formula & space group & method & remark & result \\
\hline
orthorhombic Ge$_5$Pt$_3$Sm$_2$ & Ibam, No. 72 & r2SCAN & 4f levels left out & theoretical SOC-corrected band gap 0.00 eV \\
orthorhombic Al$_3$Ir$_2$Sr & Cmcm, No. 63 & r2SCAN & - & formation enthalpy -0.82 eV/atom \\
monoclinic Ag$_2$GeHgS$_3$Te & Cm, No. 8 & r2SCAN+rVV10 & - & mean atoms-in-molecules (AIM) charge on Ag 0.37 e; mean atoms-in-molecules (AIM) charge on Hg 0.46 e; mean atoms-in-molecules (AIM) charge on Ge 1.18 e; mean atoms-in-molecules (AIM) charge on Te -0.18 e; mean atoms-in-molecules (AIM) charge on S -0.74 e \\
tetragonal Al$_3$SrZn & I$\bar{4}$m2, No. 119 & r2SCAN & - & occupation n_3d per Zn atom 9.9; occupied Zn 3d band centre relative to E$_F$ -7.47 eV; occupation n_3p per Al atom 2.7; occupied Al 3p band centre relative to E$_F$ -2.69 eV \\
orthorhombic CaO$_6$Pb$_2$Pt & Cmmm, No. 65 & r2SCAN & - & V$_{zz}$ at the Ca nucleus 3.53 ×10²¹ V/m²; EFG asymmetry parameter η at the Ca site 0.40; magnitude of the Ca quadrupole coupling constant 3.48 MHz; highest pure quadrupole resonance frequency of calcium 0.734 MHz; V$_{zz}$ at the Pb nucleus 23.5 ×10²¹ V/m²; EFG asymmetry parameter η at the Pb site 0.52 \\
monoclinic C$_{18}$H$_{30}$Ni$_2$O$_{24}$Zn & C2, No. 5 & r2SCAN+U+rVV10 & - & N$_v$ at 300 K 9.4e+20 cm⁻³; energy offset ΔE to the next same-spin valence band 0.00 eV; separation of the valence-band edges of the two spin channels 0.30 eV \\
cubic Cs$_2$F$_6$HgSi & Fm$\bar{3}$m, No. 225 & r2SCAN & - & theoretical E$_g$ 5.21 eV \\
monoclinic CsK$_2$O$_5$RbSb$_2$ & Cm, No. 8 & r2SCAN & - & m$_e$* (14° from a*) 0.86 m_e; m$_e$*[010] 1.5 m_e; electron effective mass along a direction 14° from [001] 4.3 m_e \\
CaTi3O(PO4)3 & P21/m & r2SCAN+U shifted to the HSE06 gap & - & refractive index extrapolated to infinite wavelength 1.75; electronic dielectric constant 3.06; n(589 nm) 1.78; long-wavelength refractive-index anisotropy 0.039; birefringence (λ = 589 nm) 0.048; direct absorption onset at α = 1 μm⁻¹ 2.85 eV \\
triclinic Hf$_7$N$_8$ & P$\bar{1}$, No. 2 & r2SCAN & - & bulk modulus K 250 GPa \\
triclinic Ag$_4$Mo$_5$O$_{17}$ & P$\bar{1}$, No. 2 & r2SCAN & - & CBM effective mass 4.50 m_e \\
monoclinic Cs$_2$F$_6$LaTl & P2$_1$/c, No. 14 & r2SCAN & - & average atomic basin volume of cesium from Bader analysis 37.9 Å3; average atomic basin volume of thallium from Bader analysis 30.3 Å3; average atomic basin volume of lanthanum from Bader analysis 19.0 Å3; average atomic basin volume of fluorine from Bader analysis 18.8 Å3 \\
trigonal Cr$_2$S$_6$SnTl$_2$ & P$\bar{3}$1m, No. 162 & r2SCAN & - & V/N 23.6 Å³/atom \\
monoclinic Ca$_2$GaRh$_2$Zn$_3$ & Cm, No. 8 & r2SCAN & - & occupation n_4p per Ga atom 2.7; occupied Ga 4p band centre relative to E$_F$ -2.84 eV \\
monoclinic CrKO$_7$P$_2$ & P2$_1$/c, No. 14 & r2SCAN+U & - & V$_{zz}$ at the K nucleus -1.42 ×10²¹ V/m²; EFG asymmetry parameter η at the K site 0.07; magnitude of the K quadrupole coupling constant 2.07 MHz; highest pure quadrupole resonance frequency of potassium 1.04 MHz; V$_{zz}$ at the Cr nucleus 0.46 ×10²¹ V/m²; EFG asymmetry parameter η at the Cr site 0.78 \\
NiS2O6F2 & P-3 & r2SCAN+U+rVV10 & - & band gap pressure coefficient 19.8 meV/GPa; theoretical volume deformation potential of the band gap a$_V$ -0.49 eV; theoretical a$_V$ (lowest direct gap) -1.26 eV; d ln M/d ln V -0.01; bulk modulus −V(∂P/∂V) 24.9 GPa \\